First-principles data

compound & space group & system & theory & remark & result \\
\hline
gas-phase dissociative electron attachment e⁻ + BH2(OEt) → BH(OEt)⁻ + H & - & - & B2GP-PLYP-D3(BJ)//ωB97X-D3(BJ) & not checked against measurements & E$_{th}$ (thermochemical, 0 K) 4.38 eV \\
the reaction Ni(acac)2* → Ni(acac)* + acac* on Al/Ni-terminated NiAl(110) precovered with 1.8 acac per nm² & - & 1.64 nm² cell, acac: acetylacetonate & rev-vdW-DF2 & this method missed its lab check on clean surfaces' barriers; DFT didn't follow the whole path; the clean surface's value is doubtful; it binds differently on the clean surface & transition-state destabilization relative to the clean surface, both energies referenced to the gas (positive = less stable) 0.36 eV \\
amorphous InGaZnO$_4$ quenched at 3 K/ps & - & O atom (bonded to 2 Ga and 1 Zn; 3.78 Å from the defect) at an O vacancy (charge +2; the missing O was bonded to 1 In, 1 Ga and 2 Zn; nearest metals Ga at 1.9 Å, In at 2.1 Å, Zn at 2.5 Å, Zn at 2.5 Å and In at 3.7 Å) & DFT-r2SCAN & not checked against measurements; a learned potential made the glass; without the cell's charged background, about 0.2 eV higher per unit of positive charge; with the core hole its sign may differ & O 1s binding energy shift without final-state effects, relative to the O average in the defect-free film 0.34 eV; initial-state O 1s core-level shift (CLS) from the same atom's binding energy in the pristine structure 0.07 eV \\
GaN & P63mc & In on Ga's site at the threading edge (a-type) dislocation, Burgers vector 1/3⟨11-20⟩, line along [0001], glide plane (1-100), core structure: 5/7 ring, one defect per 10.4 Å of line & DFT-r2SCAN & - & nearest-neighbour distance of In in the bulk, charge state 0 2.11 angstrom; Löwdin atomic charge on In in the bulk (q = 0) 0.99 e; ΔV$_{rel}$ (bulk, q = 0) 7.5 Å3 \\
MoOBr$_3$/t-MoSi$_2$(112) (Si-terminated) & - & - & detailed balance with unit sticking on r2SCAN+rVV10//rev-vdW-DF2 & the same calculation in rev-vdW-DF2 missed its lab check on binding energies; some starts fell apart, so it may be short-lived & log10(k$_{des}$/s⁻¹) at 200 °C -22.7; log10(k$_{des}$/s⁻¹) at 300 °C -15.5; log10(k$_{des}$/s⁻¹) at 400 °C -10.4 \\
N/Ti-terminated TiN(100) with adsorbed CH$_3$CH(CH$_3$)OH & - & - & rev-vdW-DF2 & this method missed its lab check & E$_{ads}$ (negative if bound) -0.82 eV; formation energy relative to CH$_4$(g), H$_2$O(g) and H$_2$(g) 1.31 eV \\
gaseous WOCl3 & - & - & PBE0-D3(BJ) & - & W–Cl distance, centre to ligand 2.253 angstrom; W–O distance, centre to ligand 1.671 angstrom; IAO charge on the central W 1.40 e; Q$_{Bader}$(W), central atom 2.34 e \\
aqueous Si-O scission with HF as the etching species (Si(OSiH$_3$)(OH)$_2$-OSiH$_3$ cluster for SiO$_2$) & - & microsolvated by 4 extra waters, 1 mol/L etchant, associative route & ωB97M-V/SMD//B3LYP-D4 & this method missed its lab check & ΔG‡ at 25 °C (maximum rise in G from the reactants or any prior minimum) 59.5 kJ/mol; per-bond log10 TST rate (rate in s⁻¹) for 1 M etchant at T = 25 °C 2.4; log k$_2$ (Eyring, per bond, k$_2$ in M⁻¹ s⁻¹, 25 °C, infinite dilution) 2.4 \\
non-crystalline In–Ga–Zn oxide with [In]:[Ga]:[Zn] = 2:1:2 & - & Ga atom (with a share of the trapped electrons; neighbours O at 1.86, 1.90 and 1.92 Å; nearest metal In at 2.59 Å; 2.45 Å from the defect) at interstitial H (charge -1; as a hydroxyl; nearest metals Zn at 2.3 Å, Ga at 2.5 Å, Ga at 2.5 Å, Zn at 2.6 Å and Zn at 2.8 Å) & LAK ΔSCF on r2SCAN geometries & not checked against measurements; a learned potential made the glass; metals trap two of the electrons, and in HSE06 such forms are almost never as stable as charge +1; without the cell's charged background, about 0.2 eV higher per unit of positive charge & Ga 2p core-level shift (CLS) from the mean Ga binding energy in the pristine film -0.25 eV \\
cubic diamond (C) & - & arsenic-carbon pair (As$_{\mathrm{C}}$–C$_{\mathrm{i}}$), charge 0, Cs symmetry, local vibrational mode: the highest of 4 found about its light atoms, mainly a stretch of C-C & RPBE at r2SCAN's lattice & the defect's name may not fit its relaxed structure; the defect has a further local mode, which wasn't calculated & harmonic frequency 1823 cm-1 \\
non-crystalline In–Ga–Zn oxide with [In]:[Ga]:[Zn] = 3:1:1 & - & In atom (bonded to 5 O; 3.26 Å from the defect) at an O vacancy holding two H (charge 0; as two H on metals; the missing O was bonded to 3 In and 1 Ga; nearest metals Ga at 1.8 Å, In at 2.3 Å, In at 2.7 Å, In at 2.7 Å and In at 3.4 Å) & LAK on r2SCAN geometries & such values missed their lab check, which had only other elements; a learned potential made the glass & ¹¹⁵In nuclear quadrupole coupling constant (C_Q) 152 MHz \\
Si(100)-(2×1) with Br-saturated dimers (1 Br on each dimer Si) & - & one impact of a neutral 35 eV Ar atom, incident along the normal, aimed at a point 0.1 Å from the highest Si atom, on a line that passes 0.77 Å from Br 2.1 Å above the top and 0.10 Å from Si at the top, slab at 0 K, depths below the host's highest atom, negative above it & r2SCAN molecular dynamics & one trajectory, not a mean & potential energy gain after 32.4 fs 4.97 eV; potential energy gain after 41 fs 6.91 eV; potential energy gain after 69.5 fs 4.66 eV; potential energy gain after 82.8 fs 8.68 eV; potential energy gain after 95.6 fs 11.95 eV; potential energy gain after 122.6 fs 13.61 eV \\
bare tungsten(110) & - & reaction Mo(NMe2)4 → Mo(NMe2)3* + NMe2* (Mo(NMe2)4 = tetrakis(dimethylamido)molybdenum) at a full inhibitor layer of aniline (bound by aniline → C6H6N* + ½ H2; 2.0 per nm²), cell footprint 1.48 nm² & r2SCAN+rVV10 & not checked against measurements; a product has no bond to the surface, and might desorb & ΔE$_{rxn}$ (separated reactants → adsorbed products) -0.02 eV \\
clean (111) surface of iridium & - & Cl atom (bonded to 3 Ir of the surface; one of 2 alike) of reacted SOCl2 (split into OS (on Ir) and 2 × Cl (on Ir)), adsorbate coverage of 0.98 per nm² & RPBE ΔSCF on r2SCAN+rVV10 geometries & other products may be lower & Cl 2p3/2 core-level binding energy relative to E$_F$ (calibrated against one experimental peak) 198.78 eV \\
hydroxylated α-cristobalite SiO$_2$(101) with 4.9 single silanols per nm² & - & reaction O-SiH2(NHtBu)* + H → O-SiH2* + tBuNH2 (ligand's removal by a hydrogen atom; following O-H* + SiH2(NHtBu)2 → O-SiH2(NHtBu)* + tBuNH2; the grafted Si is bonded to one O of the surface), cell cross-section 1.63 nm² parallel to the surface & HSE06-D3(BJ)//r2SCAN+rVV10 & not checked against measurements & reactant adsorption energy (negative if bound) -0.03 eV; reaction energy with both reactants and products at infinite separation 0.54 eV; reaction energy at the most stable site found, from separated reactants to separated products 0.48 eV \\
surface reaction CH$_3$* + O* ⟶ CH$_2$* + OH* on the Ni(111) slab & - & - & harmonic transition-state theory on RPBE//rev-vdW-DF2 & - & lg(k$_f$/s⁻¹) at 200 °C, site-normalised, unit coverages 0.0; lg(k$_f$/s⁻¹) at 300 °C, site-normalised, unit coverages 2.3; lg(k$_f$/s⁻¹) at 400 °C, site-normalised, unit coverages 3.9; lg(k$_{rev}$/s⁻¹) at 300 °C, site-normalised, unit coverages 4.5 \\